Computed values

Crystal & Symmetry & System & Method & Ionization potential [eV] \\
\hline
tetragonal Ca$_3$MgHf$_3$ZrO$_{12}$ & #76 & (100) facet & r²SCAN & 4.7 \\
hexagonal CuBeAlSi$_2$S$_7$ & #169 & (10$\bar{1}$0) facet & r²SCAN & 5.6 \\
monoclinic indium gallium nitride (In$_4$GaN$_5$) & #4 & (001) facet & r²SCAN & 5.5 \\
tetragonal Sr$_2$BeSi$_2$O$_7$ & #136 & (101) facet & r²SCAN & 6.4 \\
BeGa2SnP4 & I-42m & (102) surface & r²SCAN & 5.5 \\